DFT results

At the r2SCAN level, B4MgSc (#191) (spin-orbit: if heavy) shows a ρ(300 K) for 8 nm × 8 nm wire (r2SCAN, SOC-corrected where applicable) of 24.7 micro-ohm cm.

According to r2SCAN, AlGa2Pt2 (#156) has a net spin moment of 0.00 μB/atom.

According to revTPSS, Mn2TiAl (Fm-3m) has a net spin moment of 0.74 μB/atom.

According to r2SCAN, As3KMn4 (#123) has a largest local moment of 3.96 Bohr magnetons, a net magnetization of 0.00 T and a lowest energy among non-FM spin configurations, referenced to FM of -388 meV per magnetic atom.